First-principles data

GFN1-xTB (tight binding) gives β-Si$_3$N$_4$ (under uniaxial strain of +3% in the [11$\bar{2}$0] direction) an energy relative to the unstrained cell of 7.393 meV/atom and a uniaxial stress, positive in tension of 7.088 GPa.
CHGNet 0.3.0 (machine-learned potential) predicts that ordered Si$_{0.5}$Ge$_{0.5}$ (No. 8) ((001) in-plane biaxial strain of +3%, no out-of-plane cell relaxation) has an energy relative to the unstrained cell of 13.42 meV/atom and a mean in-plane stress, positive in tension of 2.985 GPa.
PET-MAD-S 1.6 (machine-learned potential) gives TiTaCu$_6$ (No. 25) (+1.2% shear deformation between [100] and [001]) an energy relative to the unstrained cell of 0.226 meV/atom and a shear stress of 0.470 GPa.
SevenNet-0 (machine-learned potential) predicts that AgAl (P-6m2) (+1% biaxial strain in the (0001) plane) has an energy relative to the unstrained cell of 0.973 meV/atom and a mean in-plane stress, positive in tension of 0.908 GPa.
GGA-PBEsol gives ZrSiC$_2$ (No. 160) ((0001) plane strained biaxially by +1.2%) an energy relative to the unstrained cell of 3.536 meV/atom and a mean in-plane stress, positive in tension of 3.710 GPa.
GGA-PBEsol gives a sheet of ScGe$_2$SbSe$_5$ (biaxial in-plane strain ε = +3%) an energy relative to the unstrained cell of 13.24 meV/atom and a mean in-plane stress, positive in tension of 4.606 N/m.
MACE-MPA-0 (machine-learned potential) predicts that ordered Ca$_{0.5}$Sr$_{0.5}$TiO$_3$ (No. 25) (under uniaxial strain of +0.75% in the [100] direction) has an energy relative to the unstrained cell of 0.432 meV/atom and a uniaxial stress, positive in tension of 1.525 GPa.
GFN1-xTB (tight binding) predicts that Bi$_3$Te$_2$Se (No. 156) ((0001) plane strained biaxially by -0.5%) has an energy relative to the unstrained cell of 0.267 meV/atom and a mean in-plane stress, positive in tension of -0.281 GPa.